orthorhombic Al2Ga2PSb3 in #38 was studied in DFT (PBEsol), where its mean distance from Al to its 4 nearest neighbours equals 2.595 Å.

theta-Al2O3 in C2/m was studied in DFT (PBE), where its mean distance from Al to its 4 nearest neighbours equals 1.844 Å.

orthorhombic Al3InAs2Sb2 in #42 was studied in DFT (PBEsol), where its mean distance from Al to its 4 nearest neighbours equals 2.567 Å.

Within DFT (PBE), monoclinic In3AlGaP5 in #8 is found to have a mean distance from Al to its 4 nearest neighbours of 2.409 Å and a mean distance from Ga to its 4 nearest neighbours of 2.419 Å.

Within r2SCAN meta-GGA, monoclinic InAlGaSbAs2 in #5 is found to have a mean distance from Al to its 4 nearest neighbours of 2.533 Å and a mean distance from Ga to its 4 nearest neighbours of 2.535 Å.